Computed values

optB88-vdW//rev-vdW-DF2 run on *Al(C2H5)Br2 → *Al(C2H5)Br + *Br on Al3Ti(110) (Al-terminated) (remark: the same calculation in rev-vdW-DF2 missed its lab check; the top lies below the separated reactants or products) finished: activation barrier from the adsorbed reactant = 0.11 eV, energy of the transition state relative to the gas-phase reactant = -1.82 eV
DFT (r2SCAN) run on osmium (Os) (#194), Ga_Os at the (0001) I2 stacking fault (remark: not checked against measurements; the reference site may not be converged) finished: segregation energy (on the site nearest the fault plane, negative if bound) = -0.621 eV
HSE06 on r2SCAN geometries run on Sn-doped In2O3 (Ia-3, 9.5×10²⁰ cm⁻³, 3.12% of In sites substituted), periodic neutral impurity centers of point group -3, first coordination shell of 6 O, pristine r2SCAN lattice vectors, non-SOC calculation (remark: this method missed its lab check; another form is close in energy, and other methods may prefer it) finished: rise of the absorption edge (undoped host with as many electrons in rigid bands) = 1.213 eV, optical effective mass (undoped host with as many electrons in rigid bands) = 0.375 m_e, unscreened plasma energy (undoped host with as many electrons in rigid bands) = 1.87 eV
transition-state theory on r2SCAN+rVV10 run on OH-covered Cu2O(100) (5.6 bridging OH per nm²), a model for native Cu oxide, reaction Hf(NO3)4 → Hf(NO3)3* + NO3*, supercell area 1.43 nm², p_gas = 10 Pa (remark: this method missed its lab check on sticking probabilities; the product can fall back, so it assumes a further step that takes 1 s; with estimated vibrations) finished: log10 of the net rate per site in s⁻¹, ignoring competing reactions (150 °C) = -2.5, log10 of the net rate per site in s⁻¹, ignoring competing reactions (250 °C) = -0.1, log10 of the net rate per site in s⁻¹, ignoring competing reactions (350 °C) = -1.2, log10 of the net rate per site in s⁻¹, ignoring competing reactions (450 °C) = -3.1
transition-state theory on r2SCAN+rVV10 run on bare Cu(111), reaction CH3O3S* → CH3O2S* + O* at a full inhibitor layer of methanesulfonic acid (bound by MeSO3H → CH3SO3* + ½ H2; 5.4 per nm²), 1.48 nm² cell (remark: this method missed its lab check on layers' densities and losses; other bonds change too; the initial surface has a lower form) finished: Arrhenius activation energy of the forward reaction (250 °C) = 1.63 eV, log10 of the prefactor of the forward reaction in s⁻¹ (250 °C) = 13.4, log10 of the rate constant of the forward reaction in s⁻¹ (250 °C) = -2.4, log10 of the forward rate per site in s⁻¹, ignoring the reverse reaction (250 °C) = -2.4
HSE06 on r2SCAN geometries run on a-InGaZnO (In:Ga:Zn = 1:1:2), Zn atom (bonded to 4 O at 1.97 to 2.02 Å), no defects, quench #5 (remark: such values missed their lab check; a learned potential made the glass) finished: quadrupole coupling C_Q of ⁶⁷Zn = -10.9 MHz
rev-vdW-DF2//r2SCAN+rVV10 run on Si(100)-(2×1), with one F on each dimer atom, etch step F2(g) → F (on a further Si and a further Si) + F (on a further Si), with the surface's Si-Si parted (the first reaction of F2 near the Si-Ge back bond of (*Ge)SiF3; once the site has reacted with 2 F2; Ge in place of two of the site's Si neighbours), 1.18 nm² cell (remark: r2SCAN+rVV10 missed its lab check on barriers; another bond may react more easily; the saddle may be that of another motion) finished: activation barrier (from the adsorbed state) = 0.07 eV, transition-state energy (relative to the separated reactants) = -0.03 eV, reverse barrier = 5.47 eV, overall barrier (largest rise from any state to a later one) = 0.07 eV
RPBE//rev-vdW-DF2 run on Al(CH3)2Cl2(a) → Al(CH3)Cl2(a) + CH3(a), θ-CuAl2(001), Al termination finished: activation barrier from the adsorbed reactant = 0.62 eV
r2SCAN+rVV10//rev-vdW-DF2 run on C2H6_ads on rhodium (211) (remark: the same calculation in rev-vdW-DF2 missed its lab check on binding energies; the slab's lower magnetic state isn't used) finished: harmonic free energy of adsorption at 10 Pa (200 °C) = 0.44 eV, harmonic free energy of adsorption at 10 Pa (300 °C) = 0.64 eV, harmonic free energy of adsorption at 10 Pa (400 °C) = 0.84 eV
transition-state theory on ωB97M-V//PBE0-D3(BJ) run on gas-phase reaction GaCl2(NMe2) → GaHCl2 + MeN=CH2 (remark: not checked against measurements) finished: log10 of the high-pressure rate constant in s⁻¹ (200 °C) = -7.3, log10 of the high-pressure rate constant in s⁻¹ (300 °C) = -3.7, log10 of the high-pressure rate constant in s⁻¹ (400 °C) = -1.1
HSE06 (partly with r2SCAN force constants) + T-matrix and Boltzmann transport run on IGZO (ZnInGaO4) (#160), Sc_In, modeled as ordered, uncharged defects at 1E20/cm³ (remark: the same calculation in r2SCAN missed its lab check; the real, disordered material conducts heat much less well) finished: mean phonon-defect scattering rate from the mass change alone (0.5 THz) = 0.0052 ns⁻¹, mean phonon-defect scattering rate from the mass change alone (1 THz) = 0.078 ns⁻¹, mean phonon-defect scattering rate from the mass change alone (1.5 THz) = 0.41 ns⁻¹, mean phonon-defect scattering rate from the mass change alone (2 THz) = 1.0 ns⁻¹, mean phonon-defect scattering rate from the mass change alone (3 THz) = 11 ns⁻¹, mean phonon-defect scattering rate from the mass change alone (4 THz) = 17 ns⁻¹
RPBE on r2SCAN geometries run on molybdenum monocarbide (MoC) (#187), Al_i diffusion (remark: not checked against measurements) finished: migration barrier (within the (001) plane) = 1.74 eV, upper bound on the migration barrier (in all three dimensions) = 4.49 eV, solution energy at the highest saddle (against bulk Al) = 7.32 eV
ωB97M-V/SMD//B3LYP-D4 run on the second transition state in the aqueous cleavage of the Si-O bond of Si(OH)3-OSiH3 (a cluster model of SiO2) by HF2⁻, no further explicit waters, etchant at 1 mol/L, associative path; at this point: Si-O breaks and H transfer finished: Si-O Wiberg bond order (bond to the leaving group) = 0.27, intrinsic atomic orbital charge on the central Si = 1.94 e, intrinsic atomic orbital charge on the leaving O = -0.95 e
DFT (r2SCAN) run on m-hafnium(IV) oxide, Zr_Hf–v_O pair, defect charge +2, O site with CN = 3, host d(O–Hf) = 2.04–2.14 Å (remark: such values missed their lab check) finished: initial-state O 1s binding-energy shift from the perfect crystal (one atom 2.0 Å from the defect's centre) = 0.75 eV, initial-state O 1s binding-energy shift from the perfect crystal (one atom 2.1 Å from the defect's centre) = 0.57 eV, initial-state O 1s binding-energy shift from the perfect crystal (one atom 2.3 Å from the defect's centre) = 0.51 eV, initial-state O 1s binding-energy shift from the perfect crystal (one atom 2.4 Å from the defect's centre) = 0.42 eV, initial-state O 1s binding-energy shift from the perfect crystal (one atom 2.9 Å from the defect's centre) = 0.65 eV, initial-state O 1s binding-energy shift from the perfect crystal (one atom 3.0 Å from the defect's centre) = 0.74 eV
rev-vdW-DF2 run on P on S's site in free-standing monolayer 2H-MoS2 (remark: not checked against measurements) finished: formation energy when neutral (from black P and α-S) = 2.02 eV
RPBE on r2SCAN geometries run on tantalum(III) nitride (TaN) (#187), Ta vacancy migration, self-diffusion, element-rich limits from the pure elements or the onset of spontaneous vacancy formation, other compounds neglected (remark: the same calculation in r2SCAN missed its lab check; diffusion in real samples may be far faster) finished: activation energy of diffusion with equilibrium vacancies (Ta-rich) = 6.70 eV, activation energy of diffusion with equilibrium vacancies (N-rich) = 4.81 eV
ωB97M(2)//PBE0-D3(BJ) run on gas-phase reaction Mg(guan)2 → Mg(guan) + guan, guan: N,N'-diisopropyl-2-dimethylamidoguanidinato (remark: not checked against measurements) finished: bond dissociation enthalpy at 298 K = 434.9 kJ/mol
r2SCAN+rVV10 run on wurtzite-structure AlN with 16.7% of its cation sites occupied by B, (0001)-oriented film at -2% biaxial strain, single Al40B8N48 special quasirandom structure finished: mean Bader charge of Al = 2.50 e, mean Bader charge of B = 2.21 e, mean Bader charge of N = -2.45 e
harmonic transition-state theory on r2SCAN+rVV10//rev-vdW-DF2 run on the reaction AlH2(CH2CHCH2)* → AlH(CH2CHCH2)* + H* on Al/Ir-terminated IrAl(110) (remark: the same calculation in rev-vdW-DF2 missed its lab check on barriers; a bond is so stretched that an adsorbate may be little more than its pieces) finished: log10 of the forward rate constant in s⁻¹ (200 °C) = 12.1, log10 of the forward rate constant in s⁻¹ (300 °C) = 12.3, log10 of the forward rate constant in s⁻¹ (400 °C) = 12.4
r2SCAN+rVV10 on rev-vdW-DF2 geometries run on hydroxylated α-quartz SiO2(0001) (9.7 geminal silanols/nm²), ordered monolayer of the silanetriol C2H8O3Si (O-H* + R-Si(OH)3 → O-Si(OH)2R* + H2O, R = ethyl), molecules packed at 3.25 per nm², 2 to a cell (remark: not checked against measurements; the silanes aren't cross-linked) finished: reaction energy per molecule (from the uncoated surface and the gas, negative if favourable) = -0.66 eV
DD-RSH-CAM run on zinc-blende ZnSe (F-43m), interstitial F finished: distance from the F atom to its nearest neighbour, Se (charge +1) = 1.94 Å, distance from the F atom to its nearest neighbour, Zn (charge -1) = 2.19 Å
PBEsol on r2SCAN+rVV10 geometries run on short-circuited VN(111)/ZrO2(001)/VN(111) capacitor with a polar Pca2_1 film and V-terminated electrodes, 8 cation layers, rock-salt VN strained to match the film, abrupt interfaces, single domain, polarization referenced to cubic fluorite (remark: the same calculation in r2SCAN+rVV10 missed its lab check; the electrode is strained by up to 5.0%; includes any change in the interface's bonding) finished: change in the electron barrier on polarization switching (pointing away from the electrode minus toward it) = -0.20 eV
ωB97M-V run on gas-phase reaction TaHI4 → TaI3 + HI (remark: not checked against measurements; spin-contaminated; the products need a change of spin) finished: activation enthalpy at 298 K (one step) = 214.5 kJ/mol, Gibbs energy of activation at 298 K and 1 bar (one step) = 211 kJ/mol, Gibbs energy of activation at 500 K and 1 bar (one step) = 209 kJ/mol, Gibbs energy of activation at 700 K and 1 bar (one step) = 208 kJ/mol, activation entropy at 298 K and 1 bar (one step) = 12 J/(mol K)
rev-vdW-DF2 run on substitutional S at the Mo site 1.5 Å below the Si-terminated Mo3Si(110) surface, S moves off-site on relaxation (remark: this method missed its lab check on pure metals) finished: substitution energy (S taken from gaseous H2S minus H2, Mo returned to solid Mo) = 0.35 eV, segregation energy (from the like site 4.1 Å deep, negative if this site is favored) = -1.17 eV
PBEsol on HSE06 geometries run on 4H-carborundum, Co_Si, 4H polytype, charge 0, spin 1/2, on the hexagonal site of Si, about Cs symmetry, nucleus: Co with 4 C at 1.92 to 1.96 Å, part of the defect and with the most spin (remark: transition-metal guests' couplings missed their lab check; may be spin-contaminated; the orbital term is left out, and may be large) finished: isotropic ⁵⁹Co hyperfine coupling a = -54.4 MHz, axial ⁵⁹Co hyperfine coupling b (A∥ = a + 2b) = 120 MHz
HISS run on aluminium nitride (AlN), Be_Al–v_Al pair, total spin moment of 0 μB in the -2 charge state and 1 μB in the -3 charge state (remark: the spin is unsure; may be a broken-symmetry spin state; the pair isn't bound at some charges; such values missed their lab check) finished: vertical emission energy if radiative (electron capture at charge -2) = 2.35 eV, vertical photoionization energy (electron release from charge -3) = 4.17 eV, vertical emission energy if radiative (hole capture at charge -3) = 2.45 eV, vertical photoionization energy (hole release from charge -2) = 4.26 eV
DFT (LDA) run on wurtzite-structure GaN with 37.5% of its cation sites occupied by Sc, fully relaxed, one Ga30Sc18N48 SQS, lowest unconstrained polarization switching pathway found for 48 f.u. (remark: not checked against measurements) finished: switching barrier = 75.8 meV per formula unit
r2SCAN+rVV10//rev-vdW-DF2 run on dissociation of adsorbed NO into adsorbed N and O atoms on the Si-terminated (021) surface of C49-TiSi2 (lattice constants a < c < b) (remark: not checked against measurements; the surface itself rearranges) finished: reaction energy (each species adsorbed separately) = -3.49 eV
rev-vdW-DF2//r2SCAN+rVV10 run on clean (0001) surface of ruthenium, reaction toluidine → C7H8N* + H* (by C-H scission; toluidine = p-toluidine), 1.01 nm² surface unit cell (remark: r2SCAN+rVV10 missed its lab check on barriers) finished: activation barrier (from the adsorbed state) = 0.79 eV, transition-state energy (relative to the separated reactants) = -2.35 eV
DD-RSH-CAM run on rhombohedral lithium metaniobate (#161), Zn_Nb (remark: this charge state isn't settled) finished: distance from the Zn atom to its nearest neighbour, O (charge -4) = 2.00 Å, displacement of the Zn atom from the lattice site (charge -4) = 0.01 Å, distance from the Zn atom to its nearest neighbour, O (charge -5) = 2.00 Å, displacement of the Zn atom from the lattice site (charge -5) = 0.02 Å
LAK on r2SCAN geometries run on a-InGaZnO (In:Ga:Zn = 1:3:6), Zn atom (bonded to 4 O; to 5 O without the defect; 3.94 Å from the defect) at interstitial H (charge -1; as H on metal; nearest metals Zn at 1.7 Å, In at 1.8 Å, In at 2.7 Å, Zn at 3.3 Å and In at 3.4 Å) (remark: such values missed their lab check; a learned potential made the glass; usually not the lowest form at this charge; the sign means little, as η is near 1) finished: quadrupole coupling C_Q of ⁶⁷Zn = 18.1 MHz
DFT (LDA) run on rock salt Ga0.75Sc0.25N with In on 12.5% of the cation sites, stress-free, one quasi-random Ga30Sc12In6N48 cell (remark: not checked against measurements) finished: lattice constant a = 4.313 Å